DFT results

Calculations on Ta3NbO6 (P-1) (+2.4% uniaxial strain along [100]) with DFT-PBEsol yield a volume of 14 Å³ per atom.